{"formula": "In5PAs3Sb(010) surface", "sg": "Imm2", "case": "8.7 Å thick film", "xc": "DFT-PBEsol", "calculated band gap [eV]": 0.68}
{"formula": "ZrCo2Ni4", "sg": "I4/mmm", "case": "(101) surface, 11.0 Å film", "xc": "DFT-HSE06", "calculated band gap [eV]": 0.00}